Calculations on the etch step (*Si)2(*SiCl)SnCl + Cl2(g) → (*Si)(*SiCl)SnCl2 + *SiCl (Cl2 breaking the Sn-Si back bond; Sn in place of the reacting Si atom) on Si(100)-(2×1):Cl with one Cl per dimer atom (cell area 1.18 nm²) with r2SCAN+rVV10 yield a d(Sn–Cl) of the new bond in the product of 2.35 Å and a d(Si–Cl) of the new bond in the product of 2.11 Å.

Calculations on a two-atom system of uncharged F and Sc in free space (lowest-energy electronic solution found, head-on encounter, energy as ECM) with scalar-relativistic LDA (remark: not checked against measurements) yield a r_min at 1000 eV of 0.3748 Å and a r_min at 3000 eV of 0.2304 Å.

With RPBE, we obtain for S on Ge's site next to interstitial O in diamond-cubic Ge (Fd-3m) (at the measured lattice, charge 0, C1 symmetry, local vibrational mode: the highest of 4, an asymmetric Ge-O-Ge stretch) an ω_harm (64-site cell, 1 k-point) of 770 cm^-1.

With PBEsol (partly with r2SCAN force constants) + T-matrix and Boltzmann transport, we obtain for Zn-site Sn in zinc monoxide (charge state +2, free-carrier scattering neglected, directionally averaged) (remark: the same calculation in r2SCAN missed its lab check on dopants that give free carriers; the defect's scattering is probably a little low; the change in the bonds probably reaches beyond the atoms calculated) a 300 K lattice thermal conductivity at a defect density of 1E17 cm-3 of 46.4 W m⁻¹ K⁻¹, a lattice thermal conductivity κL (300 K, 1e18 defects/cm³) of 46.1 W m⁻¹ K⁻¹, a phonon thermal conductivity at 300 K and a defect density of 1 × 10¹⁹ cm⁻³ of 43.6 W m⁻¹ K⁻¹, a κL at 300 K with 1 × 10²⁰ defects/cm³ of 32.2 W m⁻¹ K⁻¹ and a kL (300 K, defect conc. 1e21 cm⁻³) of 13.9 W m⁻¹ K⁻¹.

With HSE06-D3(BJ)//r2SCAN+rVV10, we obtain for the reaction MoO2Cl* + H2 → MoHO2* + HCl on O-MoO2Cl*-bearing amorphous HfO2 surface with 6.7 OH per nm², made by O-H* + MoO2Cl2 → O-MoO2Cl* + HCl (surface cell area 1.19 nm²) (remark: not checked against measurements; one patch of a glass that a learned potential made; the gaseous product is hardly bound there) an energy change of reaction from isolated reactants to adsorbed products of 1.21 eV.

Calculations on the MoO2I adsorbate on Mo(321) with optB88-vdW//rev-vdW-DF2 (remark: the same calculation in rev-vdW-DF2 missed its lab check; some starts fell apart, so it may be short-lived) yield an Ead (negative = bound) of -6.77 eV and a formation energy relative to Mo(s), HI(g), H2O(g) and H2(g) of -5.33 eV.

With r2SCAN, we obtain for O at an interstitial site in tantalum(III) nitride (P-62m, hexagonal) (most favorable position, O surrounded by 4 Ta and 6 N atoms, with respect to O in gaseous O2) (remark: not checked against measurements) an E_sol (no ZPE) of -2.36 eV and a zero-point-corrected energy of solution ΔE_sol of -2.29 eV.

Calculations on gamma-magnesium silver antimonide with RPBE + Boltzmann transport with electron-phonon scattering (remark: the same calculation in r2SCAN missed its lab check on Hall coefficients for a constant mean free path; without dispersion, so weakly bound layers or chains may lie too far apart; may not be converged; the functionals disagree on the Hall coefficient's sign) yield a weak-field ordinary Hall coefficient at 295 K of -0.156 ×10⁻¹⁰ m³/C and a phonon-limited μH(295 K) of 0.50 cm²/(V s).

Calculations on a threefold-coordinated C atom with one dangling bond and three Si neighbours, near the interface between SiO2 and 4H-SiC(11-20) (0.9 Å from interface 1, 4H-SiC side) with HSE06 (remark: one site in one model) yield a net spin polarization N↑ − N↓ in charge state -1 of 0.00 Bohr magnetons, a shortest bond length of the C atom, to Si, charge state -1 of 1.764 Å and an intrinsic atomic orbital charge, C atom, q = -1 of -1.22 e.

Calculations on an additional N atom in a-Ta4N5 (individual cell, highest-lying saddle on the easiest path for long-range transport, local environment: Ta at 1.87, 1.93, 2.06 Å) with r2SCAN (remark: a learned potential made the glass; no mode is imaginary here, as the unstable one also moves the host) yield a N vib. freq. (lowest of 3, fixed host) of 268 cm^-1, a second-highest of the three vibrational frequencies of N in the frozen host of 654 cm^-1 and a vibration frequency of the stiffest of the three nitrogen modes in a static host of 932 cm^-1.

With HSE06 on r2SCAN geometries, we obtain for a Ga atom (with a share of the trapped electrons; neighbours O at 1.94, 2.00, 2.01 and 2.25 Å; nearest metal Ga at 3.10 Å; 1.8 Å from the defect) at an O vacancy (charge 0; the missing O was bonded to 1 In, 1 Ga and 1 Zn; nearest metals Ga at 1.8 Å, In at 2.1 Å, Zn at 2.4 Å, Ga at 2.8 Å and Ga at 3.2 Å) in a-InGaZnO4 (remark: such values missed their lab check; a learned potential made the glass; it may ionize in a larger cell) a ⁷¹Ga NMR quadrupolar coupling parameter C_Q of -16.2 MHz and an electric field gradient asymmetry parameter of 0.28.

Calculations on randomly distributed substitutional C on N sites in tantalum heminitride (P-3m1, trigonal) (36% of N sites, equivalent to 12.1 per 100 total lattice sites) with r2SCAN on PBEsol geometries yield a density of states at the Fermi level of 0.36 states/(eV atom).

With r2SCAN, we obtain for an O atom (bonded to 3 In and 1 Zn; 3.45 Å from the defect) at an O vacancy holding two H (charge +2; as one H on metal and a hydroxyl; the missing O was bonded to 2 In and 2 Zn; nearest metals In at 2.0 Å, Zn at 2.2 Å, In at 2.4 Å, Zn at 2.7 Å and Zn at 3.1 Å) in a-In–Ga–Zn–O with cation ratio In:Ga:Zn = 3:1:1 (remark: not checked against measurements; a learned potential made the glass; without the cell's charged background, about 0.2 eV higher per unit of positive charge; with the core hole its sign may differ) an initial-state O 1s core-level shift (CLS) from the mean O binding energy in the defect-free film of 0.17 eV and an O 1s binding energy shift without final-state effects, relative to the same atom in the absence of the defect of 0.26 eV.

Calculations on CHC(CH)OH* → CHCOH* + CH* on Ni(111) with RPBE//rev-vdW-DF2 (remark: the barrier may be too low, as DFT didn't follow the whole path) yield an ETS − EIS, with the adsorbed reactant as initial state of 0.86 eV.

With PBEsol, we obtain for Re on Ga's site in zinc-blende GaAs (F-43m) (neutral) (remark: from a small supercell, whose images affect the defect strongly) a Re–As distance to the 4 nearest As neighbors of 2.38 Å and a Re–As stretching force constant for the 4 nearest As neighbors of 11.5 eV/Å².

With optB88-vdW//r2SCAN+rVV10, we obtain for H2O adsorbed on a full inhibitor layer of bis(dimethylamino)dimethylsilane (bound by SiMe2(NMe2)2 + H* → SiC4H12N* + C2H7N; 2.1 per nm²) on amorphous SiO2 with 4.1 OH/nm² (surface cell area 1.45 nm²) (remark: r2SCAN+rVV10 missed its lab check on layers' densities and losses; one patch of a glass that a learned potential made; the slab has a lower form) an energy change on adsorption of the intact molecule (negative if bound) of -0.66 eV.

With r2SCAN+rVV10, we obtain for the etch step (*N)3Si(NH2) + HF(g) + HF(g) → (*N)2SiF(NH2) + *NH + HF(g) (HF breaking the Si-N back bond, with a second HF as the proton's relay) on amorphous Si3N4 with 4.3 NH2 and 4.3 NH per nm² (at one SiN₄ unit with initial-state Si–N distances of 1.73, 1.73, 1.79 and 1.79 Å, lateral cell area 1.16 nm²) (remark: this method missed its lab check on barriers; a higher saddle may lie on the way; its edge-sharing tetrahedra may be unusually reactive; one patch of a glass that a learned potential made; one site of one small amorphous model; the saddle may be that of another motion; the surface is metastable, as it has a lower form) an intrinsic activation energy (relative to the adsorbed reactant) of 0.74 eV, an energy of the transition state relative to the isolated reactants of -1.03 eV, a reverse barrier from the adsorbed products of 1.82 eV and a max_(i<j) (Ej − Ei) along the reaction path, including desorption of 0.83 eV.

Calculations on the reaction CH2C(CH2)NC(CH3)NCCH2* → CH3C(N)NC(CH2)CH2* + CH2C* on Ni-terminated δ-Ni2Si(100) (axes b < a < c) with harmonic transition-state theory on rev-vdW-DF2 (remark: this method missed its lab check on barriers) yield a base-10 logarithm of the forward reaction rate constant in s⁻¹ at 200 °C of -0.2, a base-10 logarithm of the forward reaction rate constant in s⁻¹ at 300 °C of 2.3, a base-10 logarithm of the forward reaction rate constant in s⁻¹ at 400 °C of 4.0 and a log10 of the backward rate constant in site⁻¹ s⁻¹ at 300 °C and unit coverages of 1.2.

With PBEsol on rescaled r2SCAN geometries, we obtain for a free-standing 0.67 nm thick (110) film of Rh (Fm-3m) (5 atomic layers, with 9.8 N atoms/nm² adsorbed in an ordered layer on the top face, 300 K, current along [001]) (remark: not checked against measurements; functionals differ widely on its moments) a Sharvin conductance per unit width of 11.0 G₀/nm, a conductance per unit cross-section in the ballistic limit of 1.28 ×10¹⁵ S/m², a ratio of ballistic conductance per cross-sectional area to that of the bulk of 0.533, a ratio of electrical conductivity to that of the bulk for a common constant relaxation time of 0.222 and a ballistic conductance normalized to the clean-film value in the same crystallographic direction of 0.809.

With r2SCAN, we obtain for a Zn atom (bonded to 5 O at 1.95 to 2.16 Å) in a-In–Ga–Zn–O with cation ratio In:Ga:Zn = 1:3:2 (no defects, quench #1) (remark: such values missed their lab check; a learned potential made the glass) a C_Q (e²qQ/h) of ⁶⁷Zn of -13.9 MHz and an electric field gradient asymmetry parameter of 0.50.

With HSE06 ΔSCF on r2SCAN geometries, we obtain for C at an interstitial site in aluminium nitride (charge -2, atom: N with 1 C at 1.54 Å and 3 Al at 1.76 to 1.90 Å, 1.5 Å from the defect) (remark: such values missed their lab check) a ΔBE(N 1s) vs. defect-free bulk of -2.24 eV.

With r2SCAN molecular dynamics, we obtain for one impact of a neutral 25 eV Xe atom on monolayer of MoS2 (incident along the normal, on a line that passes 1.44 Å from S at the top and 1.89 Å from S at the top, slab at 0 K, depths below the host's highest atom, negative above it) (remark: one trajectory, not a mean) a potential energy change at 308.3 fs of 10.21 eV.

With r2SCAN, we obtain for a Zn atom (neighbours O at 1.90, 1.98 and 2.00 Å; nearest metal Zn at 2.80 Å; 1.91 Å from the defect) at an O vacancy (charge +1; the missing O was bonded to 1 In and 2 Zn; nearest metals Zn at 1.7 Å, Zn at 1.9 Å, In at 2.4 Å, In at 3.4 Å and Zn at 3.6 Å) in amorphous In-Zn oxide (In:Zn = 1:1) (remark: not checked against measurements; a learned potential made the glass; it may ionize in a larger cell; the isotropic part lacks core polarization; this form is never the stable one in HSE06) an a_iso(⁶⁷Zn) of 162 MHz, a principal ⁶⁷Zn hyperfine coupling constant of smallest magnitude of 152 MHz, a principal ⁶⁷Zn hyperfine coupling constant of intermediate magnitude of 155 MHz and a ⁶⁷Zn hyperfine principal value (largest in magnitude) of 179 MHz.

Calculations on the gas-phase ion-pair dissociation e⁻ + MoCl2(OH) → MoCl(OH)⁺ + Cl⁻ + e⁻ with r2SCAN-D4//ωB97X-D3(BJ) (remark: not checked against measurements) yield a reaction threshold energy from thermochemistry at 0 K of 8.46 eV.